First-principles data

## Sc<sub>2</sub>O<sub>3</sub>/WSe<sub>2</sub> monolayer insulator-semiconductor interface
r2SCAN with hybrid band edges results
remark: a learned potential made the glass; this method failed its lab check
CBM of Sc<sub>2</sub>O<sub>3</sub> relative to WSe<sub>2</sub>: 1.898 eV
VBM of WSe<sub>2</sub> relative to Sc<sub>2</sub>O<sub>3</sub>: 2.117 eV